Computed values

4H-SiC in No. 186, defect pair of a boron-for-carbon substitution and oxygen in an interstitial position (B_C–O_i), 4H polytype, charge -1, on the C site with 4 Si at 1.89 Å, atom: B with 1 O at 1.43 Å and 3 Si at 1.89 to 1.90 Å, part of the defect | r²SCAN | ground-state q_Bader(B): -1.34 e